[PBEsol] Ti2NbO2N3 (Cmcm): density = 4.67 g/cm³
[r²SCAN+rVV10] defect chalcopyrite ZnGa2Te4 (I-4): density = 5.64 g/cm³, energy above competing phases = -17 meV/atom, cohesive energy = 2.98 eV/atom [lab value: density = 5.67 g/cm³ (defect chalcopyrite, structure type marked uncertain)]